DFT results

## bare W(110) versus amorphous SiO2 with 4.1 OH per nm², initial uptake of Hf(NO3)4 after the inhibitor acetylacetone (enol) (100 Pa; a layer with a one-molecule gap in each cell wherever it stays), precursor at 10 Pa
transition-state theory on optB88-vdW//r2SCAN+rVV10 (no better than guessing on published processes) results
remark: r2SCAN+rVV10 missed its lab check on sticking probabilities; first steps on ideal surfaces, not a film's selectivity; one patch of a glass that a learned potential made; the slab has a lower form; this approach missed its lab check on selectivity; uptake on W(110) may be too high
log10 of the relative uptake rate on W(110) versus SiO2 at 250 °C: 2.4
log10 of the relative uptake rate on W(110) versus SiO2 at 350 °C: 3.0